First-principles data

We ran r2SCAN on Si₂Zr₃ (P4/mbm) (elements: metals) and found that its minimum site-exchange energy of two unlike atoms is 4.99 eV.

When AlN₃Sc₄(10-10) surface (P6₃/mmc) is calculated with r2SCAN, the surface energy is 1.44 J m⁻².

We ran r2SCAN on B₄Hf₂N₄Zr₅(10-17) surface (R-3m) and found that its surface energy is 2.25 J m⁻².

When FK₂(10-12) surface (P6₃/mmc) is calculated with r2SCAN, the electron work function is 2.27 eV.

We ran r²SCAN+rVV10 on olivine-type CaYGaO4 (Pnma) and found that its ΔEf is -3.15 eV/atom.

When Ni37Os2O40 (P1) is calculated with r²SCAN+U, the maximum magnetic moment on an individual atom is 1.66 μB and the energy gain of the FM state over the most stable alternative spin configuration is -96 meV per magnetic atom.

We ran r2SCAN on AlCoGe(010) surface (Pnma) (spin polarisation off) and found that its electron work function is 4.79 eV.

When BrNO₂Rb₂ (Pmc2₁) is calculated with HSE06+D3, the net spin moment is 0.00 μB/atom.